First-principles data

crystal & space group & case & method & result \\
\hline
InGa$_{3}$As$_{4}$ & P3m1 & - & PET-OMat-S (machine-learned potential) & bulk modulus B$_{0}$ 56 GPa \\
W2S3Se & - & sheet, +3% uniaxial strain along a shortest lattice vector & DFT-LDA & in-plane transverse strain -0.632 % \\
In$_{2}$CuSn & P3m1 & - & GGA-PBEsol & electronic DOS in a window of about ±0.2 eV centered on the Fermi energy 0.458 states/eV per atom; mean Fermi speed 9.496 10⁵ m/s \\
W$_{2}$MoSi$_{6}$ & C222 & +0.5% biaxial strain in the (001) plane & GGA-PBE & energy relative to the unstrained structure 0.901 meV/atom; mean in-plane stress σ$_{∥}$ (positive = tensile) 2.020 GPa \\